According to RPBE, the La vacancy on the La termination of C15-phase Al2La(331) (bulk-terminated, minimum-surface-energy termination) (remark: the same calculation in r2SCAN missed its lab check on pure metals' adatoms; this ideal face wouldn't be stable in equilibrium) has a migration barrier parallel to [-110] of 1.64 eV and an Ea of diffusion ∥ [-110], formation energy included, stoichiometric crystal at 300 °C of 2.60 eV.
At the harmonic transition-state theory on RPBE//rev-vdW-DF2 level, the reaction N2H4* → 2 NH2* on Ru(0001) precovered with 5.9 NH per nm² (1.02 nm² cell) (remark: the layer rearranges into a lower form than its reference) shows a log10(k_rev/s⁻¹) at 300 °C, per site at unit coverages of -4.0.
According to HSE06 ΔSCF on r2SCAN geometries, an O atom (neighbours Ga at 1.84 Å (which has 5 O), In at 2.06 Å (6 O), In at 2.17 Å (6 O)) in amorphous In-Ga-Zn-O (In:Ga:Zn = 4:1:1) (quenched, defect-free, sample ID 2) (remark: not checked against measurements; a learned potential made the glass) has an O 1s binding energy relative to the average for oxygen in the defect-free film of -0.26 eV.
According to ωB97X-D3(BJ), gaseous NHiPr (name: isopropylaminyl radical) has a ZPE of 2.907 eV.
According to r2SCAN on r2SCAN+rVV10 geometries, a surface O atom (bonded to Si, and to Al of the adsorbate; 0.4 Å below the adsorbate-free surface's top heavy atom) beside the adsorbed product of the step O-AlCl2* + NH3 → O-AlCl(NH2)* + HCl (earlier: AlCl3 monomer binds at O-H and loses Cl as HCl) on (101)-oriented α-cristobalite SiO2 with a single-silanol surface concentration of 4.9 × 10¹⁴ cm⁻² (adsorbed at an areal density of 0.61/nm²) (remark: the product may have lower forms) has a Bader charge on O in the ground state of -1.62 e and a q_Bader(O) with the core hole (hole charge included) of -0.89 e.
According to HISS, a Si dangling bond (backed by three Si) with added F near the interface of SiO2 on Si(001) (0.8 Å into the Si from interface 2) (remark: one site in one model; shallow levels aren't counted; a lower structure may be missing) has a q for all EF within the Si band gap of 0.00 e.
At the transition-state theory on HSE06-D3(BJ)//r2SCAN+rVV10 level, the reaction N-H* + Ta(NMe2)5 → N-Ta(NMe2)4* + HNMe2 (Ta(NMe2)5 = pentakis(dimethylamido)tantalum) on amorphous Si3N4 with surface densities of 4.3 NH2 and 4.3 NH per nm² (1.16 nm² supercell, gas pressure 10 Pa) (remark: r2SCAN+rVV10 missed its lab check on sticking probabilities; its edge-sharing tetrahedra may be unusually reactive; one patch of a glass that a learned potential made; the slab has a lower form) shows a log10 of the net rate per site in s⁻¹ at 150 °C, ignoring competing reactions of 2.6, a log10 of the net rate per site in s⁻¹ at 250 °C, ignoring competing reactions of 1.4, a log10 of the net rate per site in s⁻¹ at 350 °C, ignoring competing reactions of 0.6 and a log10 of the net rate per site in s⁻¹ at 450 °C, ignoring competing reactions of 0.1.
According to DFT-PBEsol, ZnO (wurtzite), Li content 4.17% and B content 4.17% of cation sites (zero stress, one Zn44Li2B2O48 special quasirandom structure (SQS)) (remark: not checked against measurements) has an electromechanical coupling coefficient k_t² of 6.5 %.
According to LAK on r2SCAN geometries, an O atom (bonded to 2 Ga and 2 Zn; 3.77 Å from the defect) at interstitial H (charge +1; as a hydroxyl; nearest metals Ga at 2.4 Å, Zn at 2.5 Å, Zn at 2.5 Å, Ga at 2.7 Å and Ga at 2.8 Å) in Ga-Zn-O in the amorphous phase (Ga:Zn at. ratio 2:1) (remark: such values missed their lab check; a learned potential made the glass; the sign means little, as η is near 1) has a ¹⁷O quadrupolar coupling constant C_Q of -2.25 MHz.
According to r2SCAN+rVV10, the band of the torsion of CH3 bonded to C (mixed with the skeletal bend at N bonded to two C and Hf; 2 modes per cell) at the reacting site after the step O-H* + Hf(NEtMe)4 → O-Hf(NEtMe)3* + HNEtMe on Ge(100)-(2×1) surface made up of H–Ge–Ge–OH dimers with all OH groups on one side of the row (1.3 nm² surface cell) (remark: not checked against measurements; this method's intensities are noisy on Si and Ge, and weak ones by twofold or more; the product may have lower forms) has an infrared band strength per cell for out-of-plane polarisation of 3.7 km/mol.
At the DD-PBE0 on HSE06 geometries level, N_O-Vac_O in wurtzite zinc(II) oxide (P6_3mc, no. 186) (charge 0, spin 1/2, about Cs symmetry, nucleus: Zn with 1 N at 1.87 Å and 2 O at 1.96 Å, 3.39 Å from the atom with the most spin) (remark: this charge is never the stable one) shows a ⁶⁷Zn quadrupolar coupling constant CQ of 54.2 MHz and an atomic spin population (Voronoi partitioning) of 0.077 electrons.
According to ωB97M(2)//PBE0-D3(BJ), the gas-phase reaction Bi(NiPr2)3 → BiH(NiPr2)2 + iPrN=CMe2 (remark: not checked against measurements) has a one-step enthalpic barrier at 298 K of 180.4 kJ/mol.
At the RPBE level, the Σ25 (710)[001] symmetric tilt grain boundary in β-Sn (remark: the same calculation in r2SCAN missed its lab check; a lower structure may exist; sensitive to the k-points; may depend on the cell's size; the boundary is a wide layer) shows an interfacial energy of the grain boundary of 0.142 J m-2.
According to r2SCAN+rVV10, HfCp(NMe2)3 adsorbed on bare monoclinic HfO2(-111) (molecular adsorption, coverage 0.76 nm⁻²) has a surface preparation energy (distortion to the adsorption geometry) of 1.52 eV, an E_def(adsorbate) of 3.13 eV, an interaction energy of the strained adsorbate and surface in the distortion/interaction analysis of -7.69 eV and a nonlocal correlation contribution to the adsorption energy (dispersion) of -1.25 eV.
At the ωB97M-V//ωB97X-D3(BJ) level, the reaction InCl3(OH2)(g) + e⁻ → InCl3(g) + H2O⁺(g) + 2e⁻ (remark: not checked against measurements) shows a thermodynamic threshold energy at 0 K of 13.29 eV.
According to RPBE//rev-vdW-DF2, surface decomposition of SiHF2* to SiF2* + H* on the Si termination of tetragonal-phase WSi2(112) (remark: not checked against measurements) has a reaction energy at infinite separation of the adsorbed species of -0.08 eV.